Calculated properties

Compound	Symmetry	Functional	Lattice thermal conductivity (κ_xx + κ_yy + κ_zz)/3 at 300 K in r2SCAN [W/(m·K)]
Lu3AlO6	R-3	Boltzmann equation in r2SCAN	11.5